With DFT (PBEsol), we obtain for Rb$_{2}$Ga$_{2}$SiGe [No. 187] (+3% biaxial strain in the (0001) plane) an energy relative to the unstrained cell of 17.78 meV/atom and a mean in-plane stress, positive in tension of 2.886 GPa.
Calculations on HfTiCN [I41md] (on the lattice of HfZrCN) with DFT (PBEsol) yield a resistivity from phonons at 300 K (in the basal plane) of 32.69 μΩ cm, a resistivity from phonons at 300 K (along c) of 52.34 μΩ cm, an electron-phonon coupling constant λ of 0.674 and an electrons' mean free path at 300 K of 3.395 nm.
Calculations on AgAuSn [No. 216] with PET-MAD-S 1.6 (machine-learned potential) yield a shear modulus (Hill average) of 7.49 GPa, a Young's modulus (Hill average) of 21.81 GPa, an elastic constant C11 of 88.54 GPa, an elastic constant C12 of 76.23 GPa, an elastic constant C44 of 8.55 GPa and a Poisson's ratio (Hill average) of 0.455.
With HSE06 hybrid DFT, we obtain for Cu$_{4}$As [No. 87] a volume of 12.9 Å³ per atom.